Calculated properties

PBEsol predicts that WRhNi6 [I4/mmm, No. 139] has a near-Fermi-level density of states (DOS, window half-width ≈ 0.2 eV) of 1.137 states/eV per atom, a near-EF spin polarization of -18.07 %, a shear modulus (VRH average) of 109.0 GPa, a VRH Young's modulus of 285.8 GPa, a second-order elastic constant C11 of 370.5 GPa and a second-order elastic constant C12 of 193.1 GPa.

LDA predicts that a neutral B vacancy in Zr2BTe [P6_3/mmc, No. 194] (32-atom cell, from the pure elements) (remark: doubtful: it includes the strain energy of another functional's geometry) has an E_f of 2.06 eV.

PET-OMat-S (machine-learned potential) gives Ta2RuCoSi2 [R-3m, No. 166] (remark: without LO-TO splitting) a highest-frequency Γ mode without LO–TO splitting of 321 1/cm.

HSE06+D3 gives a sheet of PtS2 [R-3m] (2 layers) a cleavage energy of 0.34 J m-2.